Simulation summary

With DFT-PBEsol, we obtain for a Pb<sub>Hf</sub> center in HfSiS (P4/nmm, no. 129) (under -1% of biaxial strain in the (001) plane, 1 in 8) a calculated gap between filled and empty levels of 0.000 eV.

Calculations on a Sb<sub>Se</sub> center (next to 3 Cd and 1 Hg) in ordered Cd<sub>0.4</sub>Hg<sub>0.6</sub>Se<sub>0.4</sub>Te<sub>0.6</sub> (Cm, no. 8) (1 in 6) with DFT-PBEsol yield a calculated gap between filled and empty levels of 0.000 eV.

Calculations on Sb substituting for S in Cd2STe (P3m1) (under +3% of biaxial strain in the (0001) plane (on the ordered crystal's own axes), 16.7% Sb) with DFT-PBEsol (remark: doubtful: the moment doesn't fit the electron count, so bands are partly filled on this k-mesh) yield a calculated gap between filled and empty levels of 0.000 eV.

Calculations on a Bi<sub>Se</sub> center in ordered In<sub>0.5</sub>Ga<sub>0.5</sub>Se<sub>0.5</sub>Te<sub>0.5</sub> (P-6m2, no. 187) (25% Bi) with HSE06+D3(BJ) yield a calculated gap between filled and empty levels of 0.000 eV.

With DFT (LDA), we obtain for a C<sub>i</sub> (q = 0) center in molybdenum thallium telluride Mo<sub>3</sub>TlTe<sub>3</sub> (P6<sub>3</sub>/m, no. 176) (28-atom cell) a calculated gap between filled and empty levels of 0.000 eV.

With DFT-PBEsol, we obtain for ordered PbS<sub>0.5</sub>Se<sub>0.5</sub> (R-3m, no. 166) a calculated gap between filled and empty levels of 0.112 eV.

With DFT-PBE, we obtain for Pb substituting for Ga in Al2InGa3Sb6 (P31m) (1 in 9) a calculated gap between filled and empty levels of 0.000 eV.

With rSCAN, we obtain for a S<sub>As</sub> center (site 6 of 6) in ordered In<sub>0.5</sub>Ga<sub>0.5</sub>As (Cm, no. 8) (16.7% S) a calculated gap between filled and empty levels of 0.000 eV.

With HSE06@PBE, we obtain for P substituting for S in GeSiS4 (I-4) (1 in 20) a calculated gap between filled and empty levels of 1.720 eV, a net spin moment of the cell of 1 μB and a largest spin moment on one atom of 0.284 μB.

With DFT-PBEsol, we obtain for a V<sub>Ga</sub> (q = 0) center in ordered Ga<sub>0.5</sub>Al<sub>0.5</sub>As (P2/m, no. 10) (32-atom cell) a calculated gap between filled and empty levels of 0.000 eV.

Calculations on a neutral Cr vacancy in spinel CdCr2Se4 (Fd-3m) (28-atom cell) with DFT-PBEsol yield a calculated gap between filled and empty levels of 0.000 eV.

Calculations on a Ge<sub>P</sub> center (next to 1 Ga and 3 In) in ordered In<sub>0.5</sub>Ga<sub>0.5</sub>P (R3m, no. 160) (25% Ge) with BLYP yield a calculated gap between filled and empty levels of 0.000 eV.

Calculations on a Ge<sub>P</sub> center (next to 4 Al) in ordered In<sub>0.2</sub>Al<sub>0.8</sub>P<sub>0.6</sub>As<sub>0.4</sub> (Cm, no. 8) (1 in 9) with PBE0 yield a calculated gap between filled and empty levels of 0.000 eV, a net spin moment of the cell of 0.999 μB and a largest spin moment on one atom of 0.168 μB.

With revPBE+D3(BJ), we obtain for ordered In<sub>0.5</sub>Ga<sub>0.5</sub>As<sub>0.75</sub>Sb<sub>0.25</sub> (Pm, no. 6) a calculated gap between filled and empty levels of 0.000 eV.

With rVV10, we obtain for an As<sub>S</sub> center in ZrHf<sub>2</sub>S<sub>2</sub>Se<sub>4</sub> (Cm, no. 8) (1 in 6) a calculated gap between filled and empty levels of 0.000 eV.

With DFT-PBE, we obtain for Bi substituting for Ge (site 4 of 5) in SiGe (Cm) (6.67% Bi) a calculated gap between filled and empty levels of 0.000 eV.

With DFT-PBE, we obtain for a V<sub>Sb</sub> (q = 0) center (site 1 of 2) in B<sub>3</sub>PSb<sub>2</sub> (P3m1, no. 156) (under +1% of biaxial strain in the (0001) plane ({111} on the underlying cubic axes), 54-atom cell) a calculated gap between filled and empty levels of 0.034 eV.

With DFT-HSE06, we obtain for a Ga<sub>Ge</sub> center in ordered Ge<sub>0.1</sub>Si<sub>0.9</sub> (R3m, no. 160) (1 in 4) a calculated gap between filled and empty levels of 0.000 eV.

With DFT-HSE06, we obtain for a V<sub>Si</sub> (q = 0) center (next to 1 Ge and 3 Sn) in ordered Si<sub>0.5</sub>Ge<sub>0.25</sub>Sn<sub>0.25</sub> (P3m1, no. 156) (36-atom cell) a calculated gap between filled and empty levels of 0.000 eV and a largest spin moment on one atom of 0.002 μB.

Calculations on an Al<sub>i</sub> (q = 0) center in Al<sub>3</sub>Ga<sub>3</sub>As<sub>5</sub>Sb (P3m1, no. 156) (36-atom cell) with PBE+D3(BJ) yield a calculated gap between filled and empty levels of 0.000 eV.

With PBE+D3(BJ), we obtain for ordered Hf<sub>0.5</sub>Zr<sub>0.5</sub>Se<sub>2</sub> (P-3m1, no. 164) a calculated gap between filled and empty levels of 0.108 eV.

With PBE0, we obtain for a Vac<sub>Li</sub> (q = 0) center in lithium vanadium aluminum oxide Li<sub>2</sub>VAlO<sub>4</sub> (Pmmn, no. 59) (32-atom cell) a calculated gap between filled and empty levels of 0.000 eV, a net spin moment of the cell of 7 μB and a largest spin moment on one atom of 1.334 μB.

With HSE03, we obtain for a V<sub>Se</sub> (q = 0) center in ordered PbSe<sub>0.5</sub>Te<sub>0.5</sub> (P4mm, no. 99) (32-atom cell) a calculated gap between filled and empty levels of 0.000 eV.

Calculations on a neutral Al-on-Ga antisite (site 2 of 3) in InGa3AlAs5 (Cm) (30-atom cell) with PBEsol+D3(BJ) yield a calculated gap between filled and empty levels of 0.057 eV.

With rev-vdW-DF2, we obtain for a P<sub>Se</sub> center (next to 3 W) in ordered W<sub>0.5</sub>Mo<sub>0.5</sub>SeTe (P3m1, no. 156) (12.5% P) (remark: doubtful: the moment doesn't fit the electron count, so bands are partly filled on this k-mesh) a calculated gap between filled and empty levels of 0.000 eV.

With DFT (LDA), we obtain for a V<sub>S</sub> (q = 0) center (next to 3 Tl) in GaTlSSe (P3m1, no. 156) (32-atom cell) a calculated gap between filled and empty levels of 0.196 eV.

Calculations on a Mg<sub>Si</sub> center (site 4 of 4) in ordered Ge<sub>0.2</sub>Si<sub>0.8</sub> (R-3m, no. 166) (12.5% Mg) with DFT-r2SCAN yield a calculated gap between filled and empty levels of 0.000 eV.

With HSEsol, we obtain for a Mn<sub>Sc</sub> center in half-Heusler SnAuSc (F-43m, no. 216) (1 in 8) (remark: doubtful: the moment doesn't fit the electron count, so bands are partly filled on this k-mesh) a calculated gap between filled and empty levels of 0.000 eV, a net spin moment of the cell of 4.75 μB and a largest spin moment on one atom of 4.498 μB.

Calculations on ordered In<sub>0.5</sub>Ga<sub>0.5</sub>As<sub>0.5</sub>Sb<sub>0.5</sub> (P3m1, no. 156) with DFT-PBE yield a calculated gap between filled and empty levels of 0.000 eV.

With DFT-PBE, we obtain for a Pb<sub>Ga</sub> center (site 2 of 2) in indium gallium arsenide InGa<sub>2</sub>As<sub>3</sub> (Cm, no. 8) (under +0.8% of biaxial strain in the (10-10) plane ({211} on the underlying cubic axes), 1 in 8) a calculated gap between filled and empty levels of 0.000 eV.

With DFT-r2SCAN, we obtain for a Sn<sub>Ga</sub> center (site 4 of 6) in ordered GaP<sub>0.5</sub>As<sub>0.5</sub> (P3m1, no. 156) (1 in 18) a calculated gap between filled and empty levels of 0.000 eV.

Calculations on a N<sub>Ge</sub> center in GeSi<sub>5</sub> (P2/m, no. 10) (1 in 4) with PBE0 (remark: doubtful: the moment doesn't fit the electron count, so bands are partly filled on this k-mesh) yield a calculated gap between filled and empty levels of 0.000 eV, a net spin moment of the cell of 0.500 μB and a largest spin moment on one atom of 0.159 μB.